According to our DFT code (LDA), Si(111) terminated with 2/3 H and 1/3 I under +1% strain has a grafting energy of -0.277 eV per site, an ionisation potential of 5.06 eV and an electron affinity of 4.65 eV.
At the VASP (PBEsol with hybrid band edges) level, SnS, doped with 10^19.95 cm⁻³ Na, grown at 500 °C with anion share 0.98 shows a log10 of the holes per cm³ of 19.95, an acceptor level of 0.00140 eV, a log10 of the compensating charge per cm³ of 14.76 and a supersaturation of -0.112 eV.
At the r2SCAN meta-GGA level, NaLiMoO4 (R-3) shows a magnetic moment of 0.00 μB/atom.
According to r2SCAN meta-GGA, the (110) surface plane of tetragonal beryllium orthosilicate (No. 122) has a surface energy of 1.14 J/m2.
According to r2SCAN meta-GGA, orthorhombic Tb5Ni2In (No. 65) has a volume of 25.4 Å³/atom.
At the learned potential, on a structure that it relaxed and DFT didn't level, the (11-20) surface plane of hexagonal Cu2ZrSn (No. 194) shows an adsorption energy of H by a learned potential, which relaxed the structure of -0.67 eV.
At the r2SCAN meta-GGA level, L10 PdZn (No. 123) shows a density of 10.25 g/cm³, an energy above competing phases of -69 meV/atom, a cohesive energy of 3.38 eV/atom and a states at Fermi level of 0.20 per eV per atom.
At the RPBE level, the (11-20) surface of TbMgPt (P-62m) shows an adsorption energy of C by RPBE of 2.40 eV.